compound; system; method; remark; lower limit of log10 r_uptake(Cu(111)) − log10 r_uptake(SiOCH) at 150 °C; lower limit of log10 r_uptake(Cu(111)) − log10 r_uptake(SiOCH) at 250 °C; lower limit of log10 r_uptake(Cu(111)) − log10 r_uptake(SiOCH) at 350 °C; upper limit of the log10 uptake-rate ratio Cu(111)/SiOCH at 150 °C; upper limit of the log10 uptake-rate ratio Cu(111)/SiOCH at 250 °C; upper limit of the log10 uptake-rate ratio Cu(111)/SiOCH at 350 °C
adsorbate-free Cu(111) against model SiOCH (methylated a-SiO2, 2.8 Si-bound CH3 and 1.4 OH per square nanometre); "initial uptake of tricarbonyl(1,3-cyclohexadiene)ruthenium after the inhibitor (dimethylamino)trimethylsilane (100 Pa; a full layer wherever it stays), precursor pressure at the surface 10 Pa"; transition-state theory on rev-vdW-DF2//r2SCAN+rVV10 (no better than guessing on published processes); "this method missed its lab check on sticking probabilities; first steps on ideal surfaces, not a film's selectivity; one patch of a glass that a learned potential made; the limits are for a further step that takes 1 s or no time; the slab may have a lower form; this approach missed its lab check on selectivity; uptake on SiOCH may be too low"; 17.1; 11.7; 8.0; 47.7; 39.7; 34.1